Formula; Symmetry; Method; Remark; Result; expt.
BeWO4; P2/c; r²SCAN; -; net magnetization 0.00 μB/atom; -
wurtzite CoO; P63mc; a test of r²SCAN+U+rVV10's magnetic order (no splitting calculated); not an altermagnet; average altermagnetic spin splitting (HSE06) 0.000 eV; -
Ba4AlSbO8; Cmmm; r²SCAN; -; volume per atom 15.3 Å³/atom; -
Sr2AlNbO6; Fm-3m; r²SCAN; -; net magnetization 0.00 μB/atom; -
Ag2HgGeSe4(102) surface; I-42m; r²SCAN; -; specific surface energy 0.29 J/m²; -
rock-salt ScS; Fm-3m; r²SCAN+rVV10; -; "volumetric mass density 3.65 g/cm^3; cohesive energy (E_coh) 5.80 eV atom⁻¹; total DOS at the Fermi energy 0.503 per eV per atom"; density 3.66 g/cm³ (x-ray)
Cu3InO6; Cmmm; r²SCAN+U; -; net magnetization 0.00 μB/atom; -
Na2NiSe2; Cmc21; r²SCAN; -; "volumetric mass density 4.11 g/cm^3; decomposition energy (negative if stable) 19 meV/atom; cohesive energy (E_coh) 3.25 eV atom⁻¹"; -